[DFT-r2SCAN] FeCoP2 in P21/m, no. 11: shear modulus of elasticity = 143 GPa, E = 350 GPa
[DFT-r2SCAN] HfPd2Au3 in P4/mmm, no. 123: ρ = 16.07 g cm⁻³, formation energy with respect to competing phases = 63 meV per atom, atomization energy per atom = 4.59 eV per atom, electronic density of states at the Fermi level N(EF) = 0.38 per eV per atom
[DFT-r2SCAN] T2-MgAl2C2 in P-3m1, no. 164: bulk modulus B0 = 143 GPa
[DFT-HSE06] ZnAlSbSe in Pmn21: calculated band gap = 1.59 eV
[DFT-HSE06] BeTiGe3O9 in C2/m, no. 12: cell volume per atom = 9.4 Å3/atom
[DFT-HSE06] thortveitite-type scandium digermanate: calculated Eg^dir = 6.40 eV
[r²SCAN+rVV10] TlPd2Se3 in P-3m1, no. 164: cell volume per atom = 22.6 Å3/atom
[DFT-HSE06] AgTa3O8 in Ibam, no. 72: calculated band gap = 3.80 eV
[DFT-r2SCAN] ScCoGe in P-62m, no. 189: calculated band gap = 0.00 eV
[rev-vdW-DF2] Y3C6Te4 in P-3m1, no. 164: cell volume per atom = 22.0 Å3/atom
[DFT-HSE06] nitryl fluoride (NO2F) in Fmm2, no. 42: calculated band gap = 6.56 eV
[r²SCAN+rVV10] LiAl3Sb2Te2 in P-4m2, no. 115: cell volume per atom = 29.3 Å3/atom